{"compound": "GeRuSe", "space_group": "Pmn2_1", "method": "r2SCAN+rVV10", "shear modulus [GPa]": 100, "Young's modulus [GPa]": 244}
{"compound": "Be5Ga2N2S5", "space_group": "R3m", "system": "temperature: 300, grain: 20", "method": "r2SCAN", "lattice thermal conductivity along c at 300 K by the Boltzmann equation in r2SCAN [W/(m K)]": 29.63}
{"compound": "Ac2CuSbTe2Se3", "space_group": "Pnma", "method": "r2SCAN", "formation energy [eV per atom]": -1.30}
{"compound": "MoO(OH)", "space_group": "Pmn21", "system": "temperature: 300", "method": "r2SCAN+U", "remark": "without scattering by spins", "lattice thermal conductivity in its best direction at 300 K by the Boltzmann equation in r2SCAN+U [W/(m K)]": 38.42, "mean lattice thermal conductivity with one isotope of each element at 300 K by the Boltzmann equation in r2SCAN+U [W/(m K)]": 39.57, "lattice thermal conductivity along a at 300 K by the Boltzmann equation in r2SCAN+U [W/(m K)]": 36.00, "lattice thermal conductivity along b at 300 K by the Boltzmann equation in r2SCAN+U [W/(m K)]": 34.22, "lattice thermal conductivity along c at 300 K by the Boltzmann equation in r2SCAN+U [W/(m K)]": 38.42}
{"compound": "LuHf3NiRh3Bi4", "space_group": "R3m", "method": "r2SCAN+rVV10", "density [g/cm³]": 12.41, "energy above competing phases [meV/atom]": 15, "cohesive energy [eV/atom]": 5.48}
{"compound": "cubic spinel ZnAl2S4", "system": "(310) surface", "method": "r2SCAN", "surface energy [J/m²]": 0.71}
{"compound": "Pd3Si2", "space_group": "P2_1/m", "method": "r2SCAN", "density [g/cm³]": 8.58, "energy above competing phases [meV/atom]": 80, "cohesive energy [eV/atom]": 4.86, "states at Fermi level [per eV per atom]": 0.33}
{"compound": "Cs2VSbO6", "space_group": "Pnma", "system": "temperature: 900, bands: hse06, doping: 19", "method": "r2SCAN's bands fitted to HSE06's (with spin-orbit coupling)", "band gap of the bands used, in HSE06 with spin-orbit coupling, negative for an overlap [eV]": 4.44}
{"compound": "ScMoC2", "space_group": "P6_3/mmc", "method": "r2SCAN", "density [g/cm³]": 6.19, "energy above competing phases [meV/atom]": -1, "cohesive energy [eV/atom]": 6.68, "states at Fermi level [per eV per atom]": 0.35}
{"compound": "NaVWO6", "space_group": "F-43m", "system": "temperature: 600", "method": "self-consistent phonons (a learned potential corrected by r2SCAN+U, on DFT's structure as the potential relaxed it when warm)", "lowest static frequency in the superlattice at 600 K by SCPH in a potential corrected to r2SCAN+U [cm⁻¹]": -87, "static frequency of the softest mode that doubles the cell at 600 K by SCPH in a potential corrected to r2SCAN+U [cm⁻¹]": -39, "static frequency of the lowest optical mode at Γ at 600 K by SCPH in a potential corrected to r2SCAN+U [cm⁻¹]": -87, "static frequency of the lowest optical mode at Γ, if it's polar, at 600 K by SCPH in a potential corrected to r2SCAN+U [cm⁻¹]": -87, "anharmonicity σ at 600 K by SCPH in a potential corrected to r2SCAN+U": 0.82, "anharmonicity σ, without zero-point motion, at 600 K by SCPH in a potential corrected to r2SCAN+U": 0.84}
{"compound": "HfSeS", "space_group": "P3m1", "method": "r2SCAN+D4", "shear modulus [GPa]": 23, "Young's modulus [GPa]": 56}
{"compound": "CsCaInS3", "space_group": "Cmcm", "method": "optB88-vdW", "density [g/cm³]": 3.58, "energy above competing phases [meV/atom]": 64}
{"compound": "LaBi2", "space_group": "C2/m", "method": "r2SCAN with the coupling to phonons", "Sommerfeld coefficient γ in r2SCAN [mJ/(mol K²)]": 4.08}
{"compound": "KRhTe2", "space_group": "R-3m", "system": "carriers: electrons", "method": "a thermal average over PBEsol's bands (fitted to HSE06's, with spin-orbit coupling)", "electrons' conductivity mass on HSE06's bands [mₑ]": 0.276}
{"compound": "NaNiO2", "space_group": "C2/m", "method": "r2SCAN+U", "volume [Å³ per atom]": 9.9}
{"compound": "W5MoO12", "space_group": "P2_12_12_1", "system": "temperature: 300, grain: 50", "method": "Boltzmann equation in PET-MAD, on a structure that the potential relaxed and DFT didn't", "share of the lattice thermal conductivity that is tunnelling between modes at 300 K by the Boltzmann equation in a learned potential [%]": 2.38, "share of the heat-carrying phonons' scattering that is by four-phonon collisions at 300 K by the Boltzmann equation in a learned potential [%]": 1.7, "free path beyond which half of the heat is carried at 300 K by the Boltzmann equation in a learned potential [nm]": 132.7, "lattice thermal conductivity along a at 300 K by the Boltzmann equation in a learned potential [W/(m K)]": 17.13, "lattice thermal conductivity along b at 300 K by the Boltzmann equation in a learned potential [W/(m K)]": 16.55, "lattice thermal conductivity along c at 300 K by the Boltzmann equation in a learned potential [W/(m K)]": 14.28}
{"compound": "Co2Sn5", "space_group": "C2/c", "method": "r2SCAN", "phonon-limited resistivity at 300 K along the best direction in r2SCAN [μΩ cm]": 36.13}
{"compound": "SbP", "space_group": "Cmc2_1", "system": "(010) surface", "method": "r2SCAN+D4", "ionization energy [eV]": 4.40}
{"compound": "CuCdBeAlTe4", "space_group": "I-4", "method": "HSE06", "calculated band gap [eV]": 2.51}
{"compound": "Sr3Pd2O5", "space_group": "Immm", "system": "(001) surface", "method": "r2SCAN+rVV10", "surface energy [J/m²]": 0.87}
{"compound": "CdGa2SnP4", "space_group": "I-42m", "system": "(110) surface", "method": "r2SCAN+rVV10", "surface energy [J/m²]": 0.91}
{"compound": "HfZrRh2Sb2", "space_group": "P-4m2", "method": "r2SCAN", "bulk modulus [GPa]": 151}
{"compound": "CaMg4O5", "space_group": "R-3m", "method": "r2SCAN", "density [g/cm³]": 3.58, "energy above competing phases [meV/atom]": 65, "cohesive energy [eV/atom]": 5.28}
{"compound": "HfTeS", "space_group": "C2/m", "system": "(100) surface", "method": "r2SCAN+rVV10", "surface energy [J/m²]": 0.15}
{"compound": "Zr6TiN6H2", "space_group": "R3m", "method": "r2SCAN", "bulk modulus [GPa]": 238}
{"compound": "MgS2", "space_group": "Pa-3", "method": "r2SCAN", "volume [Å³ per atom]": 19.0}
{"compound": "Al3Si9O3N13", "space_group": "P6_3/m", "system": "(10-10) surface", "method": "r2SCAN", "surface energy [J/m²]": 2.12}
{"compound": "Y4GaS3", "space_group": "R-3m", "system": "(01-15) surface", "method": "PBEsol", "work function [eV]": 2.75}
{"compound": "Cs4Pd", "space_group": "P-6m2", "method": "r2SCAN+rVV10", "formation energy [eV per atom]": 0.10}
{"compound": "Ba4InO", "space_group": "Cmcm", "method": "r2SCAN, with independent particles", "film's extinction coefficient k at 193 nm": 0.90, "film's refractive index n at 193 nm": 0.82}
{"compound": "ZnIn6SiAs2Se9", "space_group": "P3m1", "method": "r2SCAN+rVV10", "bulk modulus [GPa]": 30}
{"compound": "Lu5Sn3O", "space_group": "I4/mcm", "method": "r2SCAN+rVV10", "density [g/cm³]": 9.81, "cohesive energy [eV/atom]": 5.38, "states at Fermi level [per eV per atom]": 0.394}